Formula & Space group & Case & Functional & Result \\
\hline
C10H6N2O4S & P-1, #2 & - & HSE06 hybrid DFT & calculated band gap 2.45 eV \\
YSnSi (yttrium tin silicide) & Cmcm, #63 & - & r2SCAN meta-GGA & field gradient Vzz (Y) -1.62 ×10²¹ V/m²; field gradient's asymmetry (Y) 0.87; field gradient Vzz (Sn) -17.8 ×10²¹ V/m²; field gradient's asymmetry (Sn) 0.27; field gradient Vzz (Si) -2.90 ×10²¹ V/m²; field gradient's asymmetry (Si) 0.31 \\
TlCd(NO2)3 & R3 & - & r2SCAN meta-GGA & mean Bader basin volume (Tl) 28.8 Å³; mean Bader basin volume (Cd) 14.3 Å³; mean Bader basin volume (N) 8.9 Å³; mean Bader basin volume (O) 13.9 Å³ \\
intermetallic CaAgSn & P-6m2, #187 & - & r2SCAN meta-GGA & volume 24.6 Å³ per atom \\
La3Ta2As2N4 & I4/mmm, #139 & - & r2SCAN meta-GGA & electrons per atom (filled shells, La 5d) 1.7; band centre from the Fermi level (filled shells, La 5d) -3.40 eV; electrons per atom (filled shells, La 4f) 0.2; band centre from the Fermi level (filled shells, La 4f) -2.35 eV; electrons per atom (filled shells, Ta 5d) 3.0; band centre from the Fermi level (filled shells, Ta 5d) -3.96 eV \\
Cs2GaNpBr6 (cesium gallium neptunium bromide) & C2/m, #12 & - & r2SCAN+U & energy above hull 56 meV/atom; density 4.35 g/cm³ \\
intermetallic Hf3Mn2Pt & P4/mmm, #123 & - & r2SCAN meta-GGA & permittivity at 633 nm (ε1) 3.8; permittivity at 633 nm (ε2) 24 \\
CeYPdSe3 (cerium yttrium palladium selenide) & Cmcm, #63 & - & r2SCAN meta-GGA & field gradient Vzz (Y) -1.62 ×10²¹ V/m²; field gradient's asymmetry (Y) 0.99 \\
Rb3AgU2Se6 (rubidium silver uranium selenide) & C2/m, #12 & - & r2SCAN+rVV10 & nearest neighbours (U–Se) 2.84 Å; nearest neighbours (Ag–Se) 2.95 Å; nearest neighbours (Rb–Se) 3.35 Å \\
K2CuCrSe4 (potassium copper chromium selenide) & Fddd, #70 & - & r2SCAN+rVV10 & site moments (Cu) -0.12 μB; site moments (Cr) 1.53 μB; site moments (Se) -0.08 μB \\
Rb2Hg2SnI4 (rubidium mercury tin iodide) & I4/mmm, #139 & 119Sn Mössbauer effect & r2SCAN+rVV10 & isomer shift against CaSnO3 or SnO2 (Sn) 3.51 mm/s; quadrupole splitting (Sn) 1.03 mm/s; field gradient Vzz (Sn) -12.4 ×10²¹ V/m²; field gradient's asymmetry (Sn) 0.00 \\
Rb2Mo2O7 & Ama2 & - & r2SCAN meta-GGA & formation energy -2.24 eV per atom \\
Rh3S8 (rhodium sulfide) & P2_1/c, #14 & - & r2SCAN meta-GGA & states at the Fermi level per eV per atom of its element (Rh 4d) 0.70; states at the Fermi level per eV per atom of its element (S 3p) 0.17 \\
intermetallic Cr2Ir & Fd-3m, #227 & - & r2SCAN meta-GGA & permittivity at 633 nm (ε1) 3.6; permittivity at 633 nm (ε2) 40 \\
(H3O)Fe(AsF6)2F & Pnma, #62 & - & r2SCAN+U+rVV10 & energy above hull 28 meV/atom; density 3.45 g/cm³ \\
K3MgTi7O16 (potassium magnesium titanium oxide) & P1, #1 & - & r2SCAN+U & nearest neighbours (Ti–O) 1.75 Å; nearest neighbours (Mg–O) 2.03 Å; nearest neighbours (K–O) 2.70 Å \\
intermetallic Sr3Pt4Al4 & I-43m, #217 & - & r2SCAN meta-GGA & colour CIELAB (L*) 83; colour CIELAB (a*) -9; colour CIELAB (b*) 13; colour CIELAB (C*) 15 \\
Cs2Mo5O16 (cesium molybdenum oxide) & C2/c, #15 & - & r2SCAN meta-GGA & hole mass (along b) 2.0 m_e \\
K2CuCl2F2 & Cmce & - & r2SCAN+U & mean Bader charge (K) 0.87 e; mean Bader charge (Cu) 1.24 e; mean Bader charge (Cl) -0.71 e; mean Bader charge (F) -0.79 e \\
Mg4RhZn & I4/mcm & - & r2SCAN meta-GGA & width of hyperbolic range 0.00 eV; mean interband ε2 from 800 to 2500 nm 26 \\
intermetallic V3Pd5 & Cmmm, #65 & - & r2SCAN meta-GGA & mean Bader charge (V) 1.09 e; mean Bader charge (Pd) -0.65 e \\
Rb2CdCl4 (rubidium tetrachlorocadmate) & I4/mmm, #139 & - & r2SCAN+rVV10 shifted to the HSE06 gap & refractive index at 589 nm (across c) 1.68; refractive index at 589 nm (along c) 1.69 \\
intermetallic WNi9In2 & P4/mmm, #123 & - & r2SCAN meta-GGA & nearest neighbours (Ni–Ni) 2.50 Å; nearest neighbours (W–Ni) 2.50 Å; nearest neighbours (Ni–In) 2.59 Å \\
intermetallic NiCuZnAl & P4mm, #99 & - & r2SCAN meta-GGA & quadrupole coupling size (Cu) 4.33 MHz; highest NQR line (Cu) 2.17 MHz; field gradient Vzz (Zn) -0.10 ×10²¹ V/m²; field gradient's asymmetry (Zn) 0.00; quadrupole coupling size (Zn) 0.305 MHz; highest NQR line (Zn) 0.092 MHz \\